Calculated properties

| compound | system | method | remark | energy difference between substitutional Ni and the most stable state of Ni there [eV] | energy of the Ni–vacancy pair on the Rh lattice sites above the Ni ground-state configuration there [eV] | relative energy of the Ni interstitial or interstitialcy, referenced to the most stable Ni state there [eV] |
|---|---|---|---|---|---|---|
| nickel diffusion along the CSL heterointerface of Rh(111) and Al-terminated α-phase Al2O3(0001) | 3:1 heterointerface supercell, azimuthal angle 30°, misfit strain of -2.2% and -2.2% accommodated in Al2O3 | r2SCAN meta-GGA | this method missed its lab check; an idealized interface; the cell's two interfaces act on each other across the thin layer | 0.00 | 1.00 | 1.28 |